Simulation summary

compound, system, theory, remark, "baseline mean ICOHP per surviving In–As back bond, prior to modification, surface In that goes on to bond 1 added Cl [eV]", "avg. ICOHP (In–As back bonds, intact), after modification, surface In bound to 1 added Cl [eV]"
clean In₀.₅Ga₀.₅As(110) surface after uptake of 4.1 Cl atoms/nm², 1.46 nm² cell, r²SCAN+rVV10, "a rebuilt layer, which a real surface needn't reach; from a provisional projection; the alloy is an ordered stand-in", -4.43, -4.39